* θ-Al2O3, chromium hopping between interstitial positions, path: the lowest for long-range travel along one line, charge 0: HSE (remark: a rival form or path lies close; the supercell may bias an open shell's anisotropy; not checked against measurements) strain derivative of the migration barrier for biaxial strain in the (001) plane (tensile positive) 22 meV/%, slope of the hopping barrier versus tensile strain for uniaxial loading along [100] -2 meV/%
* hexagonal GeO2, nickel hopping between interstitial positions, path: the lowest for long-range travel along one line, charge +2: HSE (remark: a rival form or path lies close; the supercell may bias an open shell's anisotropy; not checked against measurements) strain derivative of the migration barrier for biaxial strain in the (001) plane (tensile positive) -30 meV/%, minimum strain derivative of the migration barrier over orientations, uniaxial stress along [100] (tensile strain positive) -23 meV/%, (∂E_m/∂ε)_max over orientations, uniaxial stress along [100], tension positive 13 meV/%
* α-CaF2, chromium hopping between interstitial positions, path: the lowest for long-range travel, charge +3: GGA-PBEsol (remark: the supercell may bias an open shell's anisotropy; not checked against measurements) strain derivative of the migration barrier for biaxial strain in the (001) plane (tensile positive), minimum over orientations -77 meV/%, strain derivative of the migration barrier for biaxial strain in the (001) plane (tensile positive), maximum over orientations 2 meV/%, minimum strain derivative of the migration barrier over orientations, uniaxial stress along [110] (tensile strain positive) -90 meV/%, (∂E_m/∂ε)_max over orientations, uniaxial stress along [110], tension positive 55 meV/%
* polar orthorhombic HfO2 (No. 29), cobalt hopping between interstitial positions, path: the lowest for long-range travel along one line, charge 0: GGA-PBEsol (remark: the supercell may bias an open shell's anisotropy; not checked against measurements) strain derivative of the migration barrier for biaxial strain in the (001) plane (tensile positive) -89 meV/%, slope of the hopping barrier versus tensile strain for uniaxial loading along [100] -53 meV/%
* Si2N2O (No. 36), copper hopping between interstitial positions, path: the lowest for long-range travel along one line, charge 0: GGA-PBEsol (remark: the supercell may bias an open shell's anisotropy; not checked against measurements) strain derivative of the migration barrier for biaxial strain in the (001) plane (tensile positive) -38 meV/%, slope of the hopping barrier versus tensile strain for uniaxial loading along [100] -13 meV/%